m-zirconium dioxide, vanadium substituting for zirconium, charge 0, spin 1/2, about C1 symmetry, nucleus: Zr with 7 O at 2.07 to 2.28 Å, 3.31 Å from the atom with the most spin | DD-PBE0 on HSE06 geometries (remark: not checked against measurements) | quadrupole coupling eQVzz/h of ⁹¹Zr: -29.5 MHz